Ta$_4$W$_3$ (I4/mmm, no. 139), neutral W-on-Ta antisite defect (WTa) (next to 9 Ta and 5 W), 35-atom cell by r²SCAN → density of states within about 0.4 eV of the Fermi level 0.778 states/eV per atom